HSE06 on r2SCAN geometries gives an O atom (bonded to 1 In and 2 Ga at 1.83 to 2.10 Å) (the higher in coupling of 2 such) in amorphous InGaZnO4 of low density (4.75 g/cm³) (defect-free, quenched sample 6) (remark: such values missed their lab check; a learned potential made the glass) a ¹⁷O quadrupolar coupling constant C_Q of 5.59 MHz.
LAK on r2SCAN geometries predicts that an O atom (bonded to 2 In and 2 Zn; 2.70 Å from the defect) at an O vacancy holding one H (charge +1; as H on metal; the missing O was bonded to 3 In and 1 Zn; nearest metals Zn at 1.9 Å, In at 2.2 Å, In at 2.3 Å, In at 2.7 Å and Zn at 3.6 Å) in amorphous 1:1:2 indium-gallium-zinc oxide (remark: such values missed their lab check; a learned potential made the glass; includes a lasting rearrangement of the glass) has a ¹⁷O quadrupolar coupling constant C_Q of 1.82 MHz.
r2SCAN with semicore states predicts that an O atom (bonded to 2 In and 1 Zn at 1.80 to 2.14 Å) in amorphous 4:2:3 indium-gallium-zinc oxide (defect-free, quenched sample 1) (remark: such values missed their lab check; a learned potential made the glass) has a ¹⁷O quadrupolar coupling constant C_Q of 5.70 MHz.